[r2SCAN on r2SCAN+rVV10 geometries] Ir(111) surface with a 1/4 ML (2×2) oxygen overlayer in fcc hollow sites, surface Ir atom (bonded to O and 9 Ir, and to Ge of the adsorbate; 1.2 Å below the adsorbate-free surface's top heavy atom; one of 3 alike) beside reacted GeCl4 (split into ClGe (on Ir) and 3 × Cl (on Ir)), areal coverage of 0.98 per square nanometer (remark: other products may be lower): Bader charge of Ir (ground state) = 0.11 e, Bader charge of Ir (with the core hole, counting its charge) = -0.04 e